Calculated properties

We ran r²SCAN+rVV10 on Co4Ge6Hf (I-42m, No. 121) (remark: doubtful: it includes the strain energy of another functional's geometry) and found that its formation enthalpy is -0.19 eV/atom.
When ordered Ba0.5Sr0.5LaCuS3 (Amm2, No. 38) is calculated with PET-OMat-S+D3(BJ) (machine-learned potential), the formation enthalpy is -1.82 eV/atom.
When Ag2CaGeS4 (I222, No. 23) is calculated with BEEF-vdW (remark: doubtful: it includes the strain energy of another functional's geometry), the formation enthalpy is -0.75 eV/atom.
When orthorhombic antiperovskite Ba3GeO is calculated with r²SCAN+rVV10, the formation enthalpy is -1.56 eV/atom.
When ordered Ba0.5Sr0.5Sn2O3 (Amm2, No. 38) is calculated with AM05 (remark: doubtful: it includes the strain energy of another functional's geometry), the formation enthalpy is -1.80 eV/atom.
We ran GGA-PBEsol on Pt3RhV2 (Pmm2, No. 25) and found that its formation enthalpy is -0.51 eV/atom.
We ran PET-OMat-S (machine-learned potential) on Ga3AlP2Sb2 (Pmm2) and found that its formation enthalpy is -0.24 eV/atom.
When Al2BaO9Sr2Ti (P-3m1, No. 164) is calculated with GGA-PBEsol, the formation enthalpy is -2.90 eV/atom.